stishovite (SiO2) (P42/mnm), (101) surface, 9.0 Å film by r²SCAN → electron affinity 2.27 eV; vs expt.: SiO2 (amorphous): electron affinity 0.9 eV (298 K)
orthorhombic ordered Ga0.4Al0.6P0.8As0.2 (Imm2, orthorhombic), (010)-oriented surface, 5.8 Å thick layer by r²SCAN → electron affinity 5.03 eV
Na2ThAs2 (P-3m1), (10-11) surface, 17.2 Å film by GGA-PBEsol → electron affinity 4.22 eV
cubic Cs2ScAgF6 (Fm-3m, cubic), (110)-oriented surface, 9.5 Å thick layer by r²SCAN → electron affinity 3.05 eV
Na2CrO4 (I-42m), (100) surface, 11.0 Å film by HSE12s → electron affinity 3.40 eV
monoclinic Sr2GeNAs (P2_1/m, monoclinic), (010)-oriented surface, 5.9 Å thick layer by HSE → electron affinity 2.33 eV
hexagonal RbK2Bi (P-6m2, hexagonal), (11-20)-oriented surface, 9.3 Å thick layer by HSE → electron affinity 2.62 eV
monoclinic ordered NaCl0.8Br0.2 (C2/m, monoclinic), (110)-oriented surface, 15.1 Å thick layer by r²SCAN → electron affinity 1.54 eV